Calculated properties

HSE06 ΔSCF gives a Si atom (bonded to 3 O at 1.62 to 1.64 Å and 1 Si at 2.41 Å; 0.2 Å into the Si from the interface) in a stack of SiO2/Si(001) stack (structure 2) (remark: atoms' shifts narrowly missed their lab check; one small model of the interface; the frozen core made Si's shifts 12% too large in test molecules) a core-level Si 2p binding-energy shift (relative to the mean line inside the Si) of 2.65 eV.